Q: What does LDA (VWN) give for trigonal CoNi₂ (P3̄m1)?
A: The DOS near EF (about ±0.2 eV) is 1.197 states/eV per atom, the average electron speed at the Fermi level is 3.051 10⁵ m/s, the spin polarization P close to the Fermi level is -73.03 % and the largest atomic spin magnetic moment is 1.645 μB.

Q: What does HISS+SOC give for trigonal Cu₂AuTe₆ (P3̄1m)?
A: The DOS near EF (about ±0.2 eV) is 0.409 states/eV per atom.

Task: estimate the r2SCAN+D3(BJ) result for monoclinic H₃PO₄ (Cm).
Answer: mean first-shell distance at the O site 1.108 Å

Q: What does SevenNet-0 (machine-learned potential) give for orthorhombic MgLa₃N (Pmmm)?
A: The frequency of the lowest Γ-point optical mode (negative values denote imaginary frequencies) is -121.6 cm^-1.